{"compound": "Mo(N(CH3)2)4/Mo(110) with 14.3 nm⁻² of preadsorbed Al", "system": "1.75 nm² cell", "method": "RPBE//rev-vdW-DF2", "remark": "the same calculation in rev-vdW-DF2 missed its lab check on clean surfaces", "adsorption energy (negative if bound) [eV]": -0.19}
{"compound": "polar orthorhombic Hf0.5Zr0.5O2(111) thin film (space group Pca2_1) with rhodium (111) top and bottom electrodes shorted together", "system": "6 cation planes thick, ordered alloy, fcc Rh strained to fit the film, abrupt single-domain model, polarization counted from cubic fluorite, with 1/2 F added for each outermost cation at its top interface, polarized away from the top interface", "method": "TASK on r²SCAN+rVV10 geometries", "remark": "not checked against measurements", "out-of-plane electric field in the film (negative if it opposes the polarization) [MV/cm]": 0.9}
{"compound": "hexagonal La2O3", "system": "Hf_La–V_O, charge -3, spin 1, on the O site with 4 La at a mean 2.39 Å, about Cs symmetry, nucleus: La with 6 O at 2.40 to 3.03 Å, 3.69 Å from the atom with the most spin, mean of 2 alike", "method": "r²SCAN on HSE06 geometries", "remark": "hardly checked against measurements for such a metal; the ground state is unsure; the orbital term is left out, and may be large; the isotropic part lacks core polarization", "isotropic ¹³⁹La hyperfine coupling a [MHz]": 122, "axial ¹³⁹La hyperfine coupling b (A∥ = a + 2b) [MHz]": 9.27}
{"compound": "interstitial O atom in the vicinity of the a-La2O3/a-SiO2 interface", "system": "4.4 Å into the amorphous La2O3 from interface 1, bonded to 2 La + 1 Si at charge +2, bonded to 2 La + 1 Si at charge -2", "method": "TASK", "remark": "one site in one model; one charge is only metastable; includes a wider rearrangement of the stack; the defect moves or rebonds away from this site; not converged with the cell's size; its depth differs with its charge; the same calculation in HSE06 missed its lab check", "transition level above valence band of amorphous La2O3 (+1/0) [eV]": -0.14}
{"compound": "interstitial O atom in the vicinity of the a-SiO2/a-InGaZnO4 interface", "system": "4.7 Å into the amorphous InGaZnO4 from interface 1, bonded to 1 In + 1 O + 1 Zn at charge +2, bonded to 1 Ga + 1 In + 1 Zn at charge -2, Fermi level at the VBM of amorphous InGaZnO4, against O2 molecules", "method": "r2SCAN", "remark": "one site in one model; not checked against measurements", "formation energy (charge 0) [eV]": 0.88}
{"compound": "amorphous InGaZnO_x (In/Ga/Zn molar ratio 1/1/4)", "system": "Zn atom (neighbours O at 1.98, 1.98 and 1.99 Å; H at 1.59 Å; nearest metal Zn at 2.95 Å; 1.59 Å from the defect) at an O vacancy holding one H (charge -1; as H on metal; the missing O was bonded to 1 Ga and 2 Zn; nearest metals Zn at 1.4 Å, Ga at 1.8 Å, Zn at 2.0 Å, Zn at 3.4 Å and In at 3.6 Å)", "method": "LAK ΔSCF on r²SCAN geometries", "remark": "not checked against measurements; a learned potential made the glass; it may ionize in a larger cell; metals trap two of the electrons, and in HSE06 such forms are almost never as stable as charge +1; without the cell's charged background, about 0.2 eV higher per unit of positive charge", "core-level Zn 2p binding-energy shift (relative to its element's mean in the defect-free film) [eV]": -0.54}
{"compound": "P migration toward the surface in the Si/Ti-terminated C54-TiSi2(131) slab", "system": "axes a < b < c, 1.4 P atoms/nm², from its most stable site up to 2.15 Å deep to that on the surface", "method": "RPBE on rescaled rev-vdW-DF2 geometries", "remark": "not checked against measurements; a host atom moved far off its site; metastable, as a structure with a displaced host atom lies over 1 eV lower; the saddle leads to a state with a displaced host atom; not the effective barrier, as the route passes a lower minimum that would trap the atom", "energy of the saddle point relative to the starting site (without zero-point energy) [eV]": 0.13}
{"compound": "baddeleyite-type HfO2", "system": "Ba_Hf–W_Hf, charge +1, spin 1/2, about C1 symmetry, nucleus: Hf with 7 O at 1.97 to 2.62 Å, 2.25 Å from the atom with the most spin", "method": "r²SCAN on HSE06 geometries", "remark": "a lower, rearranged state exists; the isotropic part lacks core polarization", "isotropic ¹⁷⁷Hf hyperfine coupling a [MHz]": -21.7, "axial ¹⁷⁷Hf hyperfine coupling b (A∥ = a + 2b) [MHz]": 0.48}
{"compound": "gas-phase ligand exchange Al(CH3CH(CH3)O)(CH3)2 + SiCl(CH3)3 → Al(CH3)2Cl + Si(CH3)3(OCH(CH3)2)", "method": "transition-state theory with Eckart tunneling on PBE0-D3(BJ)//ωB97X-D3(BJ)", "remark": "not checked against measurements; overstated, as the saddle lies below the reactants", "log10 of the rate constant in cm³ molecule⁻¹ s⁻¹ (100 °C, high-pressure limit)": -15.8, "log10 of the rate constant in cm³ molecule⁻¹ s⁻¹ (200 °C, high-pressure limit)": -16.1, "log10 of the rate constant in cm³ molecule⁻¹ s⁻¹ (300 °C, high-pressure limit)": -16.2, "log10 of the rate constant in cm³ molecule⁻¹ s⁻¹ (400 °C, high-pressure limit)": -16.2}
{"compound": "fluorinated rutile SnO2(110), with 9.3 F per nm²", "system": "top Sn atom (originally bonded to 5 O and 1 F) carrying 1 acnac (the surface has 1 F fewer; acnac = 4-iminopent-2-en-2-olate), 1.29 nm² cell", "method": "r²SCAN+rVV10", "remark": "a state may be metastable; sensitive to the slab's thickness", "Bader charge of the Sn atom [e]": 2.56, "total Bader charge of the ligands [e]": -0.38, "outward displacement of the Sn atom [Å]": 0.03, "length of the Sn atom's shortest bond to the surface [Å]": 2.05, "number of the Sn atom's remaining bonds to the surface": 5}
{"compound": "α-cristobalite SiO2(101) with 4.9 single silanols per nm²", "system": "reaction O-SiH2I* + OH → O-SiHI* + H2O (hydrogen abstraction by a radical; following O-H* + SiH2I2 → O-SiH2I* + HI; the grafted Si is bonded to one O of the surface), 1.63 nm² cell", "method": "HSE06-D3(BJ)//r²SCAN+rVV10", "remark": "not checked against measurements; a lower path may exist; depends by tenths of an eV on whether the radical is hydrogen-bonded; depends on whether the radical takes a hydrogen bond; the saddle may be that of another motion", "activation barrier (from the adsorbed state) [eV]": 0.17, "transition-state energy (relative to the separated reactants) [eV]": -0.16, "reverse barrier (from the adsorbed products) [eV]": 1.72, "overall barrier (largest rise from any state to a later one, desorption included) [eV]": 0.53}
{"compound": "O vacancy with added H near the interface of SiO2 on the polar faces of 4H-SiC (model 3)", "system": "0.8 Å into the amorphous SiO2 from interface 1, the Si face, (0001), of 4H-SiC against SiO2", "method": "HSE06", "remark": "one site in one model", "net spin moment (charge state +1) [μB]": 0.00, "length of the H atom's shortest bond, to Si (charge state +1) [Å]": 1.588, "intrinsic atomic orbital (IAO) charge of the H atom (charge state +1) [e]": -0.19}